Computed values

| compound | system | functional | remark | result |
|---|---|---|---|---|
| carbon interstitial (C_i) in the vicinity of the SiO2–4H-SiC(1-100) interface | 1.0 Å deep in a-SiO2 from interface 2, coordination 1 C + 3 Si (q = +2), 1 C + 2 Si (q = -2) | HSE06 | one site in one model; its depth differs with its charge | net spin moment (charge state +2) 0.00 μB; length of the C atom's shortest bond, to C (charge state +2) 1.280 Å; intrinsic atomic orbital (IAO) charge of the C atom (charge state +2) -0.68 e |
| copper substituting for silicon with added hydrogen close to the interface between SiO2 and Si(001) | 3.6 Å on the silicon side of interface no. 1 | HSE06 | one site in one model | net spin moment (charge state -2) 0.00 μB |